Calculated properties

r2SCAN + Boltzmann transport with a constant mean free path predicts that SrSn in Cmcm (r2SCAN structure, axes c < a < b) (remark: this method missed its lab check; the mean Hall coefficient's sign depends on the scattering that is assumed; so anisotropic that a polycrystal's value can lie far from the mean) has an ordinary Hall coefficient for B ∥ a and ω_cτ ≪ 1 at 295 K (R_H < 0 for electrons) of -19.5 ×10⁻¹⁰ m³/C, a low-field ordinary Hall constant at 295 K for a field applied along the b direction (positive if hole-like) of 6.82 ×10⁻¹⁰ m³/C, a low-field ordinary Hall coeff. (295 K, B ∥ c, n-type negative) of -6.98 ×10⁻¹⁰ m³/C and an orientation-averaged normal Hall coefficient at 295 K (low field, negative for n-type conduction) of -6.55 ×10⁻¹⁰ m³/C. HSE06 gives the complex formed by nitrogen substituting for oxygen and nitrogen substituting for oxygen in alpha-Al2O3 (charge +2, spin 1, about C1 symmetry, nucleus: N with 1 N at 1.28 Å and 3 Al at 2.01 to 2.12 Å, part of the defect, 1.28 Å from the atom with the most spin) a ¹⁴N principal hyperfine coupling constant (smallest in magnitude) of 11.2 MHz, an intermediate-magnitude principal value of the ¹⁴N hyperfine tensor of -13.2 MHz, a largest-magnitude principal value of the ¹⁴N hyperfine tensor of 28.7 MHz and a core polarisation term of the ¹⁴N isotropic HFCC of -21.3 MHz.